When the reaction Al-O + H2O → Al-OH + H-O of one molecule with one Al-O bond in amorphous Al2SiO5 (at one 1.87 Å bond picked as typical, with the attacked Al bonded to 5 O, and the leaving O to 4 Al at angles of 84°, 123° and 138° to the bond) is calculated with transition-state theory on r2SCAN+rVV10 (remark: not checked against measurements; a learned potential made the glass; other bonds change too; the search is unsure in glasses with a metal; the highest of 2 saddles; no tunnelling or back reaction), the log10 per-bond rate (s⁻¹, equilibrated with 1 bar of gas, 400 °C) is -8.6 and the log10 per-bond rate (s⁻¹, equilibrated with 1 bar of gas, 900 °C) is -2.9. When the reaction Si-O + HF → Si-F + H-O of one molecule with one Si-O bond in amorphous-phase Hf2Si2O5N2 (at one 1.6 Å bond picked for a low transition state, with the attacked Si bonded to 3 O and 1 N, and the leaving O to 1 Si and 1 Hf at an angle of 137° to the bond) is calculated with transition-state theory on r2SCAN+rVV10 (remark: not checked against measurements; a learned potential made the glass; other bonds change too; may be several orders of magnitude too high; the search is unsure in glasses with a metal; the highest of 2 saddles; the attacked bond doesn't fully break; no tunnelling or back reaction), the log10 per-bond rate (s⁻¹, equilibrated with 1 bar of gas, 25 °C) is 10.9. We ran transition-state theory on r2SCAN+rVV10 on the reaction Ti-O + H2 → Ti-H + H-O of one molecule with one Ti-O bond in amorphous-phase TiO2 (one typical site with d(Ti–O) = 2.22 Å, CN(attacked Ti) = 6 O, CN(leaving O) = 4 Ti, ∠Ti–O–Ti = 101°, 109° and 141° to this bond) (remark: not checked against measurements; a learned potential made the glass; other bonds change too; may be several orders of magnitude too high; the search is unsure in glasses with a metal; reducing the cations instead may be far more favourable; includes a lasting rearrangement of the glass; no tunnelling or back reaction) and found that its log10 per-bond rate (s⁻¹, equilibrated with 1 bar of gas, 25 °C) is -28.9. We ran transition-state theory on r2SCAN+rVV10 on the reaction Si-N + H2S → Si-SH + H-N of one molecule with one Si-N bond in hydrogenated amorphous silicon carbonitride (SiCN:H) with 39% H (modelled as Si36N22C28H54) (at one 1.81 Å bond picked as typical, with the attacked Si bonded to 1 H, 1 N and 2 C, and the leaving N to 3 Si at angles of 109° and 123° to the bond) (remark: not checked against measurements; the glass is a bond-switching model; may be several orders of magnitude too high; includes a lasting rearrangement of the glass; no tunnelling or back reaction) and found that its log10 per-bond rate (s⁻¹, equilibrated with 1 bar of gas, 25 °C) is -15.5. When the reaction Si-Si + H2 → Si-H + H-Si of one molecule with one Si-Si bond in non-crystalline SiC hydrogenated to 42 at.% H (cell formula Si40C44H60) (selected typical bond: 2.41 Å, target Si coordination: 3 C and 1 Si, leaving Si coordination: 3 C and 1 Si, angles to the bond at the leaving atom: 100°, 104°, 118°) is calculated with transition-state theory on r2SCAN+rVV10 (remark: not checked against measurements; the glass is a bond-switching model; other bonds change too; the highest of 4 saddles; the search may have missed a lower form; no tunnelling or back reaction), the log10 per-bond rate (s⁻¹, equilibrated with 1 bar of gas, 400 °C) is -23.9 and the log10 per-bond rate (s⁻¹, equilibrated with 1 bar of gas, 900 °C) is -11.0. We ran transition-state theory on r2SCAN+rVV10 on the reaction Si-O + H2O → Si-OH + H-O of one molecule with one Si-O bond in amorphous-phase CaMgSi2O6 (scission of one typical 1.59 Å bond, first shell of attacked Si: 4 O, of departing O: 1 Si + 2 Ca, O-centered angles involving this bond 129° and 130°) (remark: not checked against measurements; a learned potential made the glass; other bonds change too; may be several orders of magnitude too high; the search is unsure in glasses with a metal; the highest of 2 saddles; the attacked bond doesn't fully break; a higher saddle may lie on the way; no tunnelling or back reaction) and found that its log10 per-bond rate (s⁻¹, equilibrated with 1 bar of gas, 25 °C) is -15.6. We ran transition-state theory on r2SCAN+rVV10 on the reaction P-O + HF → P-F + H-O of one molecule with one P-O bond in Si32P4O74 supercell representing PSG with Si/P = 8 (one scissile bond of 1.58 Å selected for a low-lying transition state, with 4 O around the target P and 2 P around the leaving O, whose other bond is at 132° to it) (remark: not checked against measurements; the glass is a bond-switching model; other bonds change too; may be several orders of magnitude too high; the highest of 3 saddles; the H passes by way of another atom; rough, as the saddle's unstable mode wasn't resolved; a higher saddle may lie on the way; no tunnelling or back reaction) and found that its log10 per-bond rate (s⁻¹, equilibrated with 1 bar of gas, 25 °C) is -1.0. When the reaction P-O + NH3 → P-NH2 + H-O of one molecule with one P-O bond in BPSG with an atomic ratio B:P:Si = 3:2:14 (modeled as Si28B6P4O75) (at one 1.58 Å bond picked for a low transition state and for a low product, with the attacked P bonded to 4 O, and the leaving O to 1 P and 1 Si at an angle of 122° to the bond) is calculated with transition-state theory on r2SCAN+rVV10 (remark: not checked against measurements; the glass is a bond-switching model; other bonds change too; may be several orders of magnitude too high; no tunnelling or back reaction), the log10 per-bond rate (s⁻¹, equilibrated with 1 bar of gas, 25 °C) is -18.8.